When an As interstitial (Asᵢ) in MgO (magnesium oxide) (charge state -1, free-carrier scattering neglected, defect concentration 1 × 10²⁰ cm⁻³, T = 300 K, RTA) is calculated with PBEsol (partly with r2SCAN force constants) + T-matrix and Boltzmann transport (remark: the same calculation in r2SCAN missed its lab check on dopants that give free carriers; the defect's scattering is probably a little low), the phonon frequency f_50 at 50% of the accumulated κph is 6.3 THz and the MFP below which phonons contribute 50% of the lattice thermal conductivity is 16 nm.
When one NH3 molecule in amorphous GeO₂ network is calculated with transition-state theory on rev-vdW-DF2 on r2SCAN+rVV10 geometries (remark: not checked against measurements; a learned potential made the glass; uncertain by an order of magnitude or more; a real film may be far more permeable; in some cells a lower path may be missing, or one of the path's saddles is unconfirmed, so the barrier may be too low), the log10 of the permeability coefficient in mol/(m·s·Pa) at infinite dilution and 200 °C, median over 5 simulation cells is -18.1 and the log10 of the permeability coefficient in mol/(m·s·Pa) at infinite dilution and 400 °C, median over 5 simulation cells is -17.3.
We ran r2SCAN on r2SCAN+rVV10 geometries on a Zr atom (bonded to 4 N, and to 2 O of the surface) of intact adsorbed Zr(NEtMe)4 on hydroxylated monoclinic ZrO2(-111), with 4.5 bridging OH per nm² (coverage 0.75 per nm²) (remark: a bond of the surface opens) and found that its Zr Bader charge (ground state) is 2.47 e, its atoms-in-molecules (AIM) charge on Zr with the core vacancy present and its charge counted is 2.37 e and its number of electrons gained by the adsorbate on core-hole formation from Bader analysis, which overestimates the charge transfer is 0.29.
When a substrate-free Hf₀.₅Zr₀.₅O₂ film 6 cation layers thick, cut parallel to the (-111) plane of the monoclinic P21/c crystal (Hf and Zr in alternate planes, bare, doped with 1 Ta for Hf and 1 N for O per 44 Å² cell, dopants in the outermost cation layer) is calculated with r2SCAN+rVV10 (remark: not checked against measurements; the k-mesh can miss a band edge), the IP (surface near the dopants) is 6.56 eV, the ionisation potential of the surface furthest from the dopants is 6.84 eV, the electron affinity χ on the dopant side is 2.74 eV, the electron affinity Eea of the film face away from the dopants is 3.02 eV and the computed energy band gap (counting any surface states) is 3.8 eV.
When vacancy-mediated Si diffusion in Ru-Al compound Ru₂Al₃ (I4/mmm) (from substitutional Si on the Ru sublattice plus an Ru vacancy, the most stable pair having Si on an Al site) is calculated with DFT-r2SCAN (remark: this method missed its lab check; may not be converged with the cell's size; an upper bound), the activation energy of diffusion at a fixed vacancy concentration is 2.02 eV.
When near-surface diffusion of N away from the bulk in Ni/Si-terminated NiSi(010) (lattice parameters b < a < c, adsorbed N at 10.4 atoms/nm² (6 per cell), the weakest-bound one taken from its lowest-energy site up to 2.15 Å deep to its lowest-energy surface site, others left on the surface) is calculated with r2SCAN+rVV10 + harmonic transition-state theory on rescaled rev-vdW-DF2 geometries and vibrations (remark: not checked against measurements; a host atom moved far off its site; metastable, as a structure with a displaced host atom lies lower; a lower route may have been missed; a lower minimum on the inner side makes the barrier from there higher; the saddle leads to a state with a displaced host atom), the log₁₀(k/s⁻¹) at 200 °C is 3.3, the log₁₀(k/s⁻¹) at 300 °C is 5.0 and the log₁₀(k/s⁻¹) at 400 °C is 6.2.
When Al at the Si site near the SiO₂-on-Al₀.₂₅Ga₀.₇₅N polar-face interfaces (1.3 Å deep in a-SiO₂ on N-face Al₀.₂₅Ga₀.₇₅N (000-1), interface 2, 1 N + 3 O neighbours) is calculated with TASK (remark: one site in one model; one charge is only metastable; involves a charge at which the stack's own anions bond to each other; the same calculation in HSE06 missed its lab check), the Fermi level position above the Al₀.₂₅Ga₀.₇₅N VBM where the stable charge state changes between +1 and 0 is -0.28 eV.
We ran transition-state theory on ωB97M-V//r2SCAN+rVV10 on the etch step (*O)3Si(OH) + HF(g) + HF(g) → (*O)3SiF + HF(g) + H2O(g) (HF replacing OH, with a second HF as the proton's relay) on a-SiO₂, surface OH number density = 4.1 per nm² (one Si at the site coordinated before the step to O at 1.59, 1.61, 1.64 and 1.65 Å, 1.45 nm² simulation cell) (remark: r2SCAN+rVV10 missed its lab check on barriers; one patch of a glass that a learned potential made; one site of one small amorphous model; the surface is metastable, as it has a lower form) and found that its log10 of the rate constant (s⁻¹) from the adsorbed state at 25 °C is -8.6, its log10 of the rate constant (s⁻¹) from the adsorbed state at 250 °C is 0.2 and its log10 of the rate constant (s⁻¹) from the adsorbed state at 600 °C is 4.9.
We ran DD-PBE0 on HSE06 geometries on Se on N's site in wurtzite AlN (P63mc) (charge 0, spin 1/2, about Cs symmetry, nucleus: Al with 4 N at 1.88 to 1.92 Å, 3.27 Å from the atom with the most spin) and found that its quadrupole coupling constant CQ(²⁷Al) is -2.72 MHz and its Voronoi spin population of the atom is 0.011 electrons.
When an O atom (bonded to 4 In at 2.16 to 2.32 Å) in amorphous In-Ga-Zn oxide (In:Ga:Zn = 3:2:1) (defect-free, quenched sample 8) is calculated with DFT-r2SCAN (remark: such values missed their lab check; a learned potential made the glass; the sign means little, as η is near 1), the ¹⁷O C_Q is 2.90 MHz and the asymmetry parameter η of the electric field gradient tensor is 0.94.
When the reaction AsH2C(CH3)3(g) + CH3* → AsHC(CH3)3* + CH4(g) (exchange with a surface group; the molecule's H atom bonds to the surface group's C atom, and the rest of the molecule stays on the surface) at a surface Ga atom on (110) face of GaP, otherwise bare (H on an adjacent P atom, 1.25 nm² surface cell) is calculated with r2SCAN+rVV10 (remark: its k-points omit Γ, so the gap may be too wide), the position of the reacted slab's lowest empty electronic state relative to E_vac after release of any product gas is -3.69 eV.
When V_Si near the HfO₂/Si(001) interface (0.3 Å into the Si from interface 2, the lower (001) face of Si against HfO2, at a site bonded to 2 O + 2 Si) is calculated with DFT-r2SCAN (remark: one site in one model; the defect moves or rebonds away from this site; includes a wider rearrangement of the stack; the same calculation in HSE06 missed its lab check), the effective Hubbard correlation energy U of the defect at charge +1 is -2.05 eV and the effective Hubbard correlation energy U of the defect at charge 0 is 2.11 eV.
We ran rev-vdW-DF2 on an ordered monolayer of the sulfonic acid C12H26O3S (R-SO3H → RSO3* + H*, R = dodecyl, H* on a surface anion) on bare tetragonal SrTiO3(001), TiO2-ended (molecules packed at 2.2 per nm², 2 to a cell) (remark: this kind of calculation missed its lab check; such tilts were far too large) and found that its average tail tilt angle from the surface normal is 66 °.
When the reaction Si(SiH3)4(g) → Si(SiH3)3* + SiH3* (dissociative adsorption; the two halves go to facing atoms of two dimer rows) at whichever two nearby dimer atoms give the lowest path (bare Si and bare Si) on clean Si(001)-2x1 (cell cross-section 2.36 nm² parallel to the surface) is calculated with rev-vdW-DF2//r2SCAN+rVV10 (remark: r2SCAN+rVV10 missed its lab check on barriers; a barrierless path may exist; a lower path may exist; a spin crossing wasn't calculated; other bonds change too; the saddle covers only part of the step; the saddle may be that of another motion), the energy barrier measured from the adsorbed state is 0.16 eV, the apparent activation energy (TS relative to the separated reactants) is -0.68 eV, the reverse reaction barrier is 3.14 eV and the overall activation energy, largest rise from any state to a later one is 0.16 eV.
When a Ti adatom on Rh(100) is calculated with DFT-PBEsol (remark: the same calculation in r2SCAN+rVV10 missed its lab check on barriers), the Ea for hopping along the fast-diffusion direction is 0.726 eV and the Ea (exchange mechanism, adatom with surface atom) is 1.359 eV.
When a C interstitial (Cᵢ) in NbSi₂ (niobium disilicide) (P6₂22) (C at its preferred site, with 4 Si in its coordination shell) is calculated with DFT-r2SCAN, the nearest C–Si separation is 2.00 angstrom and the C offset from the nearest ideal Si position is 1.71 angstrom.
When Br trapped at a vacancy of C in TaC (Fm-3m) is calculated with PBEsol on rescaled r2SCAN geometries (remark: not checked against measurements; the small cell strains the interstitial, raising its energy), the log₁₀ cv for 50% Br trapping at 100 °C (cv in vacancies per host atom) is -74.4, the log₁₀ cv for 50% Br trapping at 400 °C (cv in vacancies per host atom) is -40.9 and the log₁₀ cv for 50% Br trapping at 800 °C (cv in vacancies per host atom) is -25.4.
When an O atom (bonded to 2 In and 2 Zn; 2.87 Å from the defect) at an O vacancy holding two H (charge 0; as two H on metals; the missing O was bonded to 2 In and 2 Zn; nearest metals Zn at 2.1 Å, Zn at 2.1 Å, In at 2.2 Å, In at 2.8 Å and Zn at 3.2 Å) in amorphous In-Zn oxide (In:Zn = 1:5) is calculated with DFT-r2SCAN (remark: such values missed their lab check; a learned potential made the glass), the ¹⁷O C_Q is 2.70 MHz and the asymmetry parameter η of the electric field gradient tensor is 0.78.
We ran r2SCAN+rVV10 on an O adatom on Nb(110) (remark: not checked against measurements) and found that its Eb of the adatom relative to the free atom (negative = bound) is -7.979 eV.
When the F-Sc pair (F_O–Sc_Hf) in ordered Hf₀.₅Zr₀.₅O₂ (Pc) (polar orthorhombic phase, Hf and Zr in alternate (001) planes, charge -1, spin 1/2, on the O site with 2 Hf and 1 Zr at a mean 2.11 Å, about C1 symmetry, nucleus: Hf with 7 O at 2.06 to 2.32 Å, 3.26 Å from the atom with the most spin) is calculated with DFT-HSE06, the Voronoi spin population of the atom is 0.080 electrons, the p contribution to the site's PAW-sphere spin magnetisation is 0.001 electrons and the d-projected spin magnetization within the atom's PAW sphere is 0.068 electrons.
We ran BEEF-vdW on rev-vdW-DF2 geometries on an ordered monolayer of the alkyne C8H6 (R-C≡CH → RCC* + ½ H2, R = phenyl) on adsorbate-free RuAl(110) (molecules packed at 3.99 per nm², 2 to a cell) (remark: not checked against measurements; r2SCAN+rVV10's magnetism here may be an artefact) and found that its per-molecule reaction energy ΔEr (from the uncoated surface and gaseous reactant, ΔEr < 0 favorable) is -2.08 eV and its bare-substrate work function is 4.91 eV.
When Mn at the Ga position (Mn_Ga) in beta-gallium oxide (C2/m) (uncharged, at the octahedral gallium position, 4 unpaired e⁻) is calculated with DFT-r2SCAN, the Mn self-force constant along the softest principal axis is 13.4 eV/Å², the Mn self-force constant in the principal direction of intermediate stiffness is 22.4 eV/Å² and the maximum principal value of the onsite force-constant tensor Φii of the manganese atom is 23.8 eV/Å².
We ran HSE06 on r2SCAN geometries on a Ga atom (bonded to 5 O at 1.88 to 2.16 Å) in amorphous In-Ga-Zn oxide (In:Ga:Zn = 1:4:1) (defect-free, quenched sample 5) (remark: such values missed their lab check; a learned potential made the glass) and found that its ⁷¹Ga quadrupole coupling C_Q (eQV_zz/h) is -17.0 MHz.
When the La-H pair (La_Al–Hᵢ) in alpha-alumina (R-3c) (charge 0, spin 1/2, about C1 symmetry, nucleus: La with 9 O at 2.14 to 2.89 Å and 1 H at 2.82 Å, part of the defect, 2.82 Å from the atom with the most spin) is calculated with DD-PBE0 on HSE06 geometries (remark: this charge is never the stable one; the isotropic part lacks core polarization), the isotropic HFCC for lanthanum-139 is -11.6 MHz and the axial component T of the ¹³⁹La A-tensor (A∥ = a_iso + 2T) is -0.89 MHz.